Calculated properties

With DFT (r2SCAN), we obtain for a neutral Nb antisite on the Ta site (site 5 of 5) in Ta₅NbN₆ (No. 6) (24-site supercell) a density of states N(E) averaged over approximately EF ± 0.4 eV of 0.104 states/eV per atom.